formula & symmetry & system & theory & remark & result \\
\hline
Ce(HPO3)2 & P-3m1 & - & HSE06 & - & high-frequency dielectric constant 3.16; refractive index 1.78; n_max − n_min 0.178; optical reflectivity at photon energies below E_g 0.078; α_e 14.8 Å³ per formula unit \\
La2NiAlO6 & C2/m & - & r2SCAN+U & - & average self-force constant of La 180 N/m; average self-force constant of Ni 383 N/m; average self-force constant of Al 274 N/m; average self-force constant of O 176 N/m \\
CuC3N3H4Br & P-1 & electrons & HSE06 + spin-orbit coupling & - & 600 K Seebeck coefficient when doped to 1e+18 carriers per cubic centimeter -759 μV K⁻¹; 600 K Seebeck coefficient when doped to 1e+19 carriers per cubic centimeter -561 μV K⁻¹; 600 K Seebeck coefficient when doped to 1e+20 carriers per cubic centimeter -362 μV K⁻¹; 600 K Seebeck coefficient when doped to 1e+21 carriers per cubic centimeter -165 μV K⁻¹ \\
CoSc7Br12 & R-3, no. 148 & positive charge carriers (holes) & HSE06 + spin-orbit coupling & - & 900 K Seebeck coefficient when doped to 1e+18 carriers per cubic centimeter 241 μV K⁻¹; 900 K Seebeck coefficient when doped to 1e+19 carriers per cubic centimeter 266 μV K⁻¹; 900 K Seebeck coefficient when doped to 1e+20 carriers per cubic centimeter 336 μV K⁻¹; 900 K Seebeck coefficient when doped to 1e+21 carriers per cubic centimeter 181 μV K⁻¹ \\
NiCr2O4 & Ima2, no. 46 & T/K = 600 & r2SCAN+U & - & single-grain lattice thermal conductivity κ_l (a axis, 100 nm grain) 5.5 W/mK; κ_L along b in a single 100 nm grain 4.7 W/mK; κ_L along c in a single 100 nm grain 6.1 W/mK \\
Ca2AsPO7 & Cm, no. 8 & positive charge carriers (holes) & HSE06 + spin-orbit coupling & - & 300 K Seebeck coefficient when doped to 1e+18 carriers per cubic centimeter 681 μV K⁻¹; 300 K Seebeck coefficient when doped to 1e+19 carriers per cubic centimeter 483 μV K⁻¹; 300 K Seebeck coefficient when doped to 1e+20 carriers per cubic centimeter 287 μV K⁻¹; 300 K Seebeck coefficient when doped to 1e+21 carriers per cubic centimeter 111 μV K⁻¹ \\
YBiV2O8 & I-4m2 & - & r2SCAN & - & vibrational free energy at 50 K 68 meV/atom; vibrational free energy at 100 K 66 meV/atom; vibrational free energy at 200 K 55 meV/atom; vibrational free energy at 298 K 36 meV/atom; vibrational free energy at 600 K -56 meV/atom; vibrational free energy at 1000 K -234 meV/atom \\
BaSnS3 & Pnma, no. 62 & - & r2SCAN+rVV10 & - & Ba root mean square displacement (1D RMSD) at 298 K 0.098 Å; Sn root mean square displacement (1D RMSD) at 298 K 0.091 Å; S root mean square displacement (1D RMSD) at 298 K 0.094 Å \\
NbOBr3 & P-42_1m, no. 113 & positive charge carriers (holes) & HSE06 + spin-orbit coupling & - & 300 K Seebeck coefficient when doped to 1e+18 carriers per cubic centimeter 679 μV K⁻¹; 300 K Seebeck coefficient when doped to 1e+19 carriers per cubic centimeter 481 μV K⁻¹; 300 K Seebeck coefficient when doped to 1e+20 carriers per cubic centimeter 284 μV K⁻¹; 300 K Seebeck coefficient when doped to 1e+21 carriers per cubic centimeter 102 μV K⁻¹ \\
Ag3NbTe4 & P-43m, no. 215 & - & r2SCAN+rVV10 and r2SCAN & - & stiffness coefficient c11 45.2 GPa; stiffness coefficient c12 12.5 GPa; stiffness coefficient c44 8.6 GPa \\
Zn3GaCr8S16 & R3m, no. 160 & T/K = 600 & r2SCAN & - & frequency below which phonons contribute 50% of κ_L 68 cm⁻¹; frequency below which phonons contribute 90% of κ_L 142 cm⁻¹ \\
SrSnO3 & R-3c, no. 167 & - & r2SCAN & - & strongest IR peak position 319 cm⁻¹; absolute infrared intensity of the most intense band 1023 km/mol; total integrated IR intensity 3684 km/mol; maximum polar LO phonon wavenumber 745 cm⁻¹ \\
SrVO2(PO4) & P2_1/c, no. 14 & positive charge carriers (holes) & r2SCAN + spin-orbit coupling & The holes are so heavy that they may hop rather than move in bands, which the calculation assumes & 300 K Seebeck coefficient when doped to 1e+18 carriers per cubic centimeter 674 μV K⁻¹; 300 K Seebeck coefficient when doped to 1e+19 carriers per cubic centimeter 476 μV K⁻¹; 300 K Seebeck coefficient when doped to 1e+20 carriers per cubic centimeter 281 μV K⁻¹; 300 K Seebeck coefficient when doped to 1e+21 carriers per cubic centimeter 106 μV K⁻¹ \\
Ag3VS4 & P-43m, no. 215 & - & r2SCAN and r2SCAN+rVV10 & signs depend on the cell's orientation & ionic contribution to the electro-optic coefficient r41 -0.08 pm/V \\
InAs & - & - & HSE06 + spin-orbit coupling & - & intrinsic charge-carrier density (n_i, 300 K) 2.2e+15 per cm³; intrinsic charge-carrier density (n_i, 600 K) 1.6e+17 per cm³; intrinsic charge-carrier density (n_i, 900 K) 9.1e+17 per cm³ \\
Y6MoO12 & R-3, no. 148 & positive charge carriers (holes) & HSE06 + spin-orbit coupling & - & 900 K Seebeck coefficient when doped to 1e+18 carriers per cubic centimeter 849 μV K⁻¹; 900 K Seebeck coefficient when doped to 1e+19 carriers per cubic centimeter 650 μV K⁻¹; 900 K Seebeck coefficient when doped to 1e+20 carriers per cubic centimeter 452 μV K⁻¹; 900 K Seebeck coefficient when doped to 1e+21 carriers per cubic centimeter 252 μV K⁻¹ \\
olivine-type Mn2SiS4 & Pnma, no. 62 & - & HSE06 & - & high-frequency dielectric constant 5.65; refractive index 2.38; n_max − n_min 0.105; optical reflectivity at photon energies below E_g 0.166; α_e 20.0 Å³ per formula unit \\
SnP2Se6 & R3, no. 146 & - & r2SCAN+rVV10 and r2SCAN & - & peak center of the strongest Raman line 154 cm⁻¹; area % of the strongest Raman peak 53; Raman scattering efficiency S of the strongest mode 19000 ×10⁻⁹ per cm per sr; summed Raman efficiency ΣS_i (all peaks) 35000 ×10⁻⁹ per cm per sr; directionally averaged high-frequency permittivity 8.24 \\
PrPt3B & P4mm & - & r2SCAN & - & average self-force constant of Pr 124 N/m; average self-force constant of Pt 166 N/m; average self-force constant of B 132 N/m \\
BaSr2Sb2 & P-3m1, no. 164 & electrons as charge carriers & HSE06 + spin-orbit coupling & - & peak relaxation-time-normalized power factor at 300 K 9.6 ×10¹⁰ W/(m K² s); peak relaxation-time-normalized power factor at 600 K 26 ×10¹⁰ W/(m K² s); peak relaxation-time-normalized power factor at 900 K 41 ×10¹⁰ W/(m K² s) \\
YBi2ScO6 & R3, no. 146 & - & r2SCAN & - & stiffness coefficient c11 141 GPa; stiffness coefficient c12 76.3 GPa; stiffness coefficient c13 23.2 GPa; stiffness coefficient c33 92.9 GPa; stiffness coefficient c44 29.9 GPa; stiffness coefficient c14 14.4 GPa \\
GeB4O7 & Pmn2_1, no. 31 & positive charge carriers (holes) & r2SCAN + spin-orbit coupling & - & peak relaxation-time-normalized power factor at 300 K 7.8 ×10¹⁰ W/(m K² s); peak relaxation-time-normalized power factor at 600 K 26 ×10¹⁰ W/(m K² s); peak relaxation-time-normalized power factor at 900 K 40 ×10¹⁰ W/(m K² s) \\
GaAlSb2 & P-4m2 & - & HSE06 + spin-orbit coupling & - & intrinsic charge-carrier density (n_i, 600 K) 3.9e+15 per cm³; intrinsic charge-carrier density (n_i, 900 K) 1.3e+17 per cm³ \\
Nb2FeNiSn2 & I-42d, no. 122 & - & r2SCAN & signs depend on the cell's orientation & e14 component of the piezoelectric stress tensor 1.55 C m⁻²; e36 component of the piezoelectric stress tensor 1.78 C m⁻² \\